Calculated properties

Calculations on an In atom (neighbours O at 1.99, 2.04, 2.06 and 2.14 Å; nearest metal Zn at 3.09 Å; 2.47 Å from the defect) at an O vacancy (charge +2; the missing O was bonded to 2 In and 1 Ga; nearest metals In at 2.3 Å, In at 2.5 Å, Ga at 3.0 Å, In at 3.2 Å and Ga at 3.4 Å) in amorphous InGaZnO₄ (a-InGaZnO₄) with HSE06 ΔSCF on r2SCAN geometries (remark: not checked against measurements; a learned potential made the glass; without the cell's charged background, about 0.2 eV higher per unit of positive charge) yield a core-level In 3d binding-energy shift (relative to its element's mean in the defect-free film) of 0.77 eV.